## an N dangling bond (backed by two Si) with added H near the interface of Si3N4 on Si(001), 0.4 Å into the amorphous Si3N4 from interface 1
r2SCAN results
remark: one site in one model; shallow levels aren't counted; a lower structure may be missing
defect charge stable across the Si bandgap: 0.00 e

## a Si vacancy near the interface of HfO2 on Si(001), 0.3 Å into the Si from interface 1, the upper (001) face of Si against HfO2, at a site bonded to 2 O + 2 Si
r2SCAN results
remark: one site in one model; shallow levels aren't counted; includes a wider rearrangement of the stack
defect charge stable across the Si bandgap: 0.00 e

## regular Si-Si bond with added H and NH2 near the interface of SiO2 on Si(001) (model 2), 1.9 Å into the Si from interface 1
r2SCAN results
remark: one site in one model; shallow levels aren't counted; a lower structure may be missing
defect charge stable across the Si bandgap: 0.00 e

## O_i near the interfaces of the HfO2/SiO2/Si(001) stack, 3.5 Å into the Si from interface 1, the upper (001) face of Si against SiO2, bonded to 2 Si at charge 0
TASK results
remark: one site in one model; shallow levels aren't counted
defect charge stable across the Si bandgap: 0.00 e

## regular Si atom (as a self-trapping site) near the interface of Si4O5N2 on Si(001), 0.6 Å into the amorphous Si4O5N2 from interface 1, at a site bonded to 1 N + 3 O
TASK results
remark: one site in one model; shallow levels aren't counted
defect charge stable across the Si bandgap: 0.00 e